First-principles data

| Compound | Space group | System | Functional | Remark | Result |
|---|---|---|---|---|---|
| RuMoTi2 | P4/mmm | - | DFT (PBE) | - | density of electronic states g(E) within roughly 0.2 eV on either side of the Fermi level 0.739 states/eV per atom; mean magnitude of the group velocity on the Fermi surface 5.229 10⁵ m/s |
| V2MnNi3Ga2 | Pn-3m | - | DFT (PBE) | - | magnetic moment 0.00 Bohr magnetons per atom |
| GeSSe | - | 2D slab | DFT (PBE) | - | frequency of the lowest Γ-point optical mode (negative values denote imaginary frequencies) 124.1 cm^-1 |
| In12CuAg2Au | Pmm2 | -1.6% biaxial strain parallel to (100) | DFT (r2SCAN) | doubtful | total energy per atom referenced to zero strain 2.895 meV atom⁻¹ |